DFT results

Within GGA-PBEsol, a 6-atom palladium nucleus on the surface of monolayer MoTe2 (most stable cluster geometry obtained, surface reaction not included) (remark: the same calculation in r2SCAN+rVV10 missed its lab check; rests on an intact structure that is metastable against reacting with the surface) is found to have an energy to split into supported clusters of 4 and 2 atoms of 0.98 eV and an energy to split into supported clusters of 3 and 3 atoms of 0.64 eV.
Cu_6 on clean Ge(100)-p(2×2) with buckled dimers (most stable cluster geometry obtained, surface reaction not included) was studied in rev-vdW-DF2 (remark: the same calculation in r2SCAN+rVV10 missed its lab check; an atom lies within the surface; includes a change of depth between the clusters; rests on an intact structure that is metastable against reacting with the surface), where its energy to split into supported clusters of 4 and 2 atoms equals 0.35 eV and its energy to split into supported clusters of 3 and 3 atoms equals 0.07 eV.